Compound, Space group, Method, Result
Bi4V2O11, P-1, r²SCAN, ⟨q_Bader⟩(Bi) 2.02 e; ⟨q_Bader⟩(V) 2.26 e; ⟨q_Bader⟩(O) -1.15 e
CaLaSSe, "R3m, No. 160", r2SCAN+rVV10, "unscreened Drude plasma energy 3.82 eV; minimum principal-axis bare plasma energy ħω_p,min 3.30 eV; energy of the lowest plasmon mode 1.68 eV; width Δ(ħω) of the transparency band above the plasmon 0.08 eV; solar absorptance α_s (opaque) 60 %; T_lum (film thickness 10 nm) 81 %"
AsBa2Pt8, "Amm2, No. 38", r²SCAN, d_NN(Pt–As) 2.39 Å; shortest Pt–Pt bond length 2.68 Å; d_NN(Ba–Pt) 3.15 Å
La6RuBr10, P-1, r2SCAN+rVV10, energy above hull (E_hull) 5 meV/atom; cohesive energy (E_coh) 4.66 eV/atom; volumetric mass density 5.14 g/cm³
CaLaAu2, Amm2, r²SCAN, size of the La NMR quadrupolar coupling C_Q 8.57 MHz; max. NQR freq. (La) 1.79 MHz
Ag4I2O4Se, "Pna2_1, No. 33", r²SCAN, O 2p PDOS per atom integrated over occupied states 4.9; occupied O 2p band centre relative to the VBM -3.86 eV
Ag3F6I2Sn, "C2/m, No. 12", HSE, computed band gap 0.00 eV
AgCuF6K2, "Fm-3m, No. 225", r2SCAN+U, main component V_zz of the EFG tensor at K 0.00 ×10²¹ V/m²; main component V_zz of the EFG tensor at Ag 0.162 ×10²¹ V/m²; EFG asymmetry parameter η at the Ag site 0.00; main component V_zz of the EFG tensor at Cu 0.036 ×10²¹ V/m²; EFG asymmetry parameter η at the Cu site 0.00; size of the Cu NMR quadrupolar coupling C_Q 0.192 MHz
Ba2Hf7O16, R-3, r2SCAN+SOC, valence-band spin splitting 0.00 meV; valence-band spin-splitting constant 0.00 eV Å; conduction-band spin splitting 0.00 meV; linear spin-splitting coefficient of the conduction band 0.00 eV Å
BaNdFe2O5, P4/mmm, r2SCAN+U, E_form -2.56 eV/atom
Ba2Te5ZnZr, "Cmc2_1, No. 36", r2SCAN+rVV10, ⟨q_Bader⟩(Ba) 1.40 e; ⟨q_Bader⟩(Zn) 0.55 e; ⟨q_Bader⟩(Zr) 1.84 e; ⟨q_Bader⟩(Te) -1.04 e
Cd2NpO6Tl, "R3, No. 146", r²SCAN, basal-plane hole effective mass 4.2 m0; m_h* (∥ c) 5.4 m0
MgNiCuIn, F-43m, r²SCAN, ε_1 at 633 nm 2.9; Im(ε) at 633 nm 8.8
BaLaPdS3, "Cmcm, No. 63", r2SCAN+rVV10, imaginary part of the interband dielectric function at 0.5 eV 20; imaginary part of the interband dielectric function at 0.75 eV 3.1; imaginary part of the interband dielectric function at 1 eV 0.44; imaginary part of the interband dielectric function at 1.25 eV 1.7; imaginary part of the interband dielectric function at 1.5 eV 2.0; imaginary part of the interband dielectric function at 2 eV 1.5
Al2La3Sr, "Pmc2_1, No. 26", r²SCAN, C11 67.5 GPa; C12 29.0 GPa; C13 22.4 GPa; C22 52.0 GPa; C23 24.6 GPa; C33 55.3 GPa
In5Te, "Cmmm, No. 65", r²SCAN, In 5s partial density of states at the Fermi level per eV per In atom 0.085; In 5p partial density of states at the Fermi level per eV per In atom 0.28; Te 5s partial density of states at the Fermi level per eV per Te atom 0.050; Te 5p partial density of states at the Fermi level per eV per Te atom 0.24